Computed values

Task: estimate the RPBE//r²SCAN+rVV10 result for the reaction O(surface) + Br2(g) → 2 Br(surface) + 1/2 O2(g) on rearranged, initially bare m-ZrO2(001) slab with O replaced at an areal density of 0.9 nm⁻² by 2 Br per O (1.07 nm² cell) (remark: not checked against measurements).
Answer: mean reaction energy (from zero up to this coverage) -0.59 eV

Q: What does HSE06//r²SCAN+rVV10 give for the reaction 1/2 H2(g) → H(surface) on 4H-SiC(11-20), clean before adsorbing 3.7 H nm⁻² (1.07 nm² cell) (remark: r2SCAN+rVV10 missed its lab check on metals)?
A: The mean reaction energy (from zero up to this coverage) is -1.28 eV and the mean reaction energy (from 1.9 per nm² up to this coverage) is -1.29 eV.

Q: What does rev-vdW-DF2//r²SCAN+rVV10 give for the reaction I(g) → I(surface) on Au(100) slab, initially bare, with I surface coverage of 11.9 atoms per square nanometre (1.34 nm² cell) (remark: r2SCAN+rVV10 missed its lab check; a lower structure may exist; a rebuilt layer, which a real surface needn't reach)?
A: The mean reaction energy (from zero up to this coverage) is -1.87 eV.

Task: estimate the RPBE//r²SCAN+rVV10 result for the reaction O(surface) + Br2(g) → 2 Br(surface) + 1/2 O2(g) on initially bare rutile SnO2(110), after replacing 0.8 O per nm² by 2 Br each (1.29 nm² cell) (remark: not checked against measurements; sensitive to the slab's thickness).
Answer: mean reaction energy (from zero up to this coverage) -0.12 eV

Task: estimate the rev-vdW-DF2//r²SCAN+rVV10 result for the reaction NH2(surface) + 1/2 Cl2(g) → Cl(surface) + 1/2 N2(g) + H2(g) on NH2/H-terminated GaN(10-10) (NH2 on every top Ga, H on every top N) with 4.1 NH2 nm⁻² exchanged for Cl (0.99 nm² cell) (remark: not checked against measurements).
Answer: mean reaction energy (from zero up to this coverage) -1.02 eV

Task: estimate the HSE06//r²SCAN+rVV10 result for the reaction HCl(g) → HCl(surface, split or whole) on Ge(111):H with one H on every top-layer Ge atom, after uptake of 1.6 HCl per nm² (1.25 nm² cell) (remark: r2SCAN+rVV10 missed its lab check on metals; a rebuilt layer, which a real surface needn't reach).
Answer: mean reaction energy (from zero up to this coverage) 0.03 eV and mean reaction energy (from 0.8 per nm² up to this coverage) -0.14 eV

Task: estimate the rev-vdW-DF2//r²SCAN+rVV10 result for the reaction HI(g) → I(surface) + 1/2 H2(g) on initially clean Si(100)-p(2×2) with buckled dimers after adsorption of 3.4 I atoms per nm² (1.18 nm² cell) (remark: r2SCAN+rVV10 missed its lab check on metals).
Answer: mean reaction energy (from zero up to this coverage) -1.86 eV

Q: What does rev-vdW-DF2//r²SCAN+rVV10 give for the reaction F(g) → F(surface) on Rh(111) slab, initially bare, with F surface coverage of 1.3 atoms per square nanometre (0.75 nm² cell) (remark: r2SCAN+rVV10 missed its lab check; its electronic state is in doubt; r2SCAN+rVV10's magnetism here may be an artefact)?
A: The mean reaction energy (from zero up to this coverage) is -3.75 eV.

Q: What does r²SCAN+rVV10 give for the reaction 1/2 O2(g) → O(surface) on initially bare Ag(111), after adsorbing 1.2 O per nm² (0.86 nm² cell) (remark: this method missed its lab check)?
A: The mean reaction energy (from zero up to this coverage) is -0.66 eV.

Q: What does r²SCAN+rVV10 give for the reaction HF(g) → F(surface) + 1/2 H2(g) on Ir(100) slab, initially bare, with F surface coverage of 10.2 atoms per square nanometre (1.18 nm² cell) (remark: this method missed its lab check)?
A: The mean reaction energy (from zero up to this coverage) is -0.04 eV.

Q: What does r²SCAN+rVV10 give for the reaction HBr(g) → HBr(surface, split or whole) on HBr/α-Al2O3(1-102) adsorption system (8.2 molecules nm⁻², initially clean surface) (1.22 nm² cell) (remark: not checked against measurements; a rebuilt layer, which a real surface needn't reach)?
A: The mean reaction energy (from zero up to this coverage) is -1.44 eV and the mean reaction energy (from 6.6 per nm² up to this coverage) is -0.28 eV.

Task: estimate the rev-vdW-DF2//r²SCAN+rVV10 result for the reaction H2S(g) → S(surface) + H2(g) on Mo(211) slab, initially bare, with S surface coverage of 1.0 atoms per square nanometre (0.97 nm² cell) (remark: r2SCAN+rVV10 missed its lab check; r2SCAN+rVV10's magnetism here may be an artefact).
Answer: mean reaction energy (from zero up to this coverage) -2.76 eV

Q: What does rev-vdW-DF2//r²SCAN+rVV10 give for the reaction HCl(g) → HCl(surface, split or whole) on hydroxylated MgO (111) facet (initially 13.1 bridging OH/nm²) at a surface uptake of 4.4 HCl/nm² (0.92 nm² cell) (remark: not checked against measurements; a rebuilt layer, which a real surface needn't reach)?
A: The mean reaction energy (from zero up to this coverage) is -0.78 eV and the mean reaction energy (from 2.2 per nm² up to this coverage) is -0.71 eV.

Task: estimate the RPBE//r²SCAN+rVV10 result for the reaction 1/2 I2(g) → I(surface) on W(110) slab, initially bare, with I surface coverage of 7.1 atoms per square nanometre (0.85 nm² cell) (remark: r2SCAN+rVV10 missed its lab check).
Answer: mean reaction energy (from zero up to this coverage) -1.45 eV and mean reaction energy (from 4.7 per nm² up to this coverage) -0.55 eV

Task: estimate the r²SCAN+rVV10 result for the reaction I(g) → I(surface) on Ru(10-10) slab, initially bare, with I surface coverage of 2.2 atoms per square nanometre (0.92 nm² cell) (remark: this method missed its lab check; r2SCAN+rVV10's magnetism here may be an artefact).
Answer: mean reaction energy (from zero up to this coverage) -3.68 eV

Task: estimate the rev-vdW-DF2//r²SCAN+rVV10 result for the reaction 1/2 I2(g) → I(surface) on rearranged bare-surface C54-TiSi2(001) with 7.7 I atoms per nm² adsorbed (1.57 nm² cell) (remark: not checked against measurements; a rebuilt layer, which a real surface needn't reach).
Answer: mean reaction energy (from zero up to this coverage) -1.55 eV and mean reaction energy (from 5.1 per nm² up to this coverage) -0.60 eV